Calculated properties

- monoclinic Ba2PdPt in No. 11: DFT (r2SCAN) formation energy per atom -0.72 eV/atom
- Ca3CoHfO6 in C2/c: r2SCAN+U+rVV10 formation energy per atom -3.01 eV/atom
- trigonal Tl2Ge3S4 in No. 164: r2SCAN+rVV10 formation energy per atom -0.25 eV/atom
- orthorhombic ZrV2N3 in No. 71: DFT (r2SCAN) formation energy per atom -1.47 eV/atom